Simulation summary

SevenNet-l3i5 (machine-learned potential) gives AlAs$_3$Ga$_2$ (No. 44) a K$_0$ of 61 GPa.

PET-MAD-S 1.6+D3(BJ) (machine-learned potential) gives ordered Hf$_{0.25}$Zr$_{0.25}$Ti$_{0.5}$S$_2$ (No. 156) a K$_0$ of 41 GPa.

PBE predicts that C$_2$MoSi (No. 46) has a K$_0$ of 211 GPa.

PBEsol predicts that GaIn$_2$Sb$_3$ (No. 44) has a K$_0$ of 45 GPa.

MACE-MPA-0 (machine-learned potential) gives pyrite IrO$_2$ a K$_0$ of 262 GPa.

r2SCAN gives Cl$_2$Pb (No. 225) a K$_0$ of 43 GPa. Experimentally, Cl2Pb (Pnma) has a bulk modulus of 34 GPa.

PBE gives As$_2$CaGaLi (No. 156) a K$_0$ of 44 GPa.

MACE-MPA-0 (machine-learned potential) predicts that Sc2GaAlO6 (P-6m2) has a K$_0$ of 176 GPa.

r2SCAN gives CuAu-ordered GaAs$_{0.5}$Sb$_{0.5}$ a K$_0$ of 61 GPa.

MACE-MPA-0 (machine-learned potential) predicts that AgCoRu$_2$ (No. 47) has a K$_0$ of 177 GPa.

MACE-MPA-0 (machine-learned potential) predicts that N$_2$TaV (No. 8) (remark: doubtful: it relaxed to a cell whose proportions differ from the given one's by over 8%) has a K$_0$ of 134 GPa.

MACE-MPA-0 (machine-learned potential) gives Ga$_6$NbV (No. 12) a K$_0$ of 124 GPa.

GFN1-xTB (tight binding) predicts that Al$_6$GaP$_7$ (No. 160) has a K$_0$ of 68 GPa.

PBEsol gives HfN$_6$Nb$_3$Ti$_2$ (No. 12) a K$_0$ of 307 GPa.

PBE+D3 predicts that ordered Al$_{0.5}$Ga$_{0.5}$N (No. 123) has a K$_0$ of 240 GPa.

PET-MAD-S 1.6 (machine-learned potential) predicts that Mg$_4$O$_9$Sb$_2$ (No. 165) has a K$_0$ of 153 GPa.

PBE predicts that HfO$_6$SnSr$_2$ (No. 12) has a K$_0$ of 147 GPa.

MACE-MPA-0 (machine-learned potential) predicts that ordered In$_{0.8}$Al$_{0.2}$As (No. 160) has a K$_0$ of 55 GPa.

PBEsol predicts that BiLi$_2$NbO$_6$ (No. 146) has a K$_0$ of 70 GPa.

PBEsol predicts that Cd4Se3Te (Pmm2) has a K$_0$ of 49 GPa.

PBEsol gives Sb (No. 229) a K$_0$ of 71 GPa. As measured, Sb (rhombohedral, R-3m) has a bulk modulus of 38.2 GPa.

MACE-MPA-0 (machine-learned potential) predicts that Ga5AlAs5Bi (P3m1) has a K$_0$ of 58 GPa.

AM05 gives coloradoite (HgTe) a K$_0$ of 39 GPa. When it is measured, the bulk modulus is 45.5 GPa.

r2SCAN predicts that cubic SrTiO3 (Pm-3m) has a K$_0$ of 191 GPa. As measured, it has a bulk modulus of 176 GPa (tausonite, powder, isothermal, static compression).

r2SCAN predicts that AsHMg$_2$ (No. 123) has a K$_0$ of 65 GPa.

PET-MAD-S 1.6 (machine-learned potential) gives Ge$_2$HfO$_8$Sn (No. 35) a K$_0$ of 223 GPa.

PET-OMat-S (machine-learned potential) predicts that MnFeAl2 (P4/mmm) has a K$_0$ of 152 GPa.

PBE predicts that In (Fm-3m) has a K$_0$ of 37 GPa. As measured, In (fct, I4/mmm) has a bulk modulus of 41.1 GPa.

PBE gives Co$_2$HgTi (No. 225) (constrained to the TiCo$_2$Sn lattice) a K$_0$ of 159 GPa.

MACE-MPA-0 (machine-learned potential) predicts that Hf$_4$Mg$_3$O$_{12}$Sn (No. 204) has a K$_0$ of 186 GPa.

PBE gives CaTe$_2$ (No. 205) a K$_0$ of 29 GPa.

PET-OMat-S (machine-learned potential) gives Mo4AlSe8 (R3m) (remark: doubtful) a K$_0$ of 75 GPa.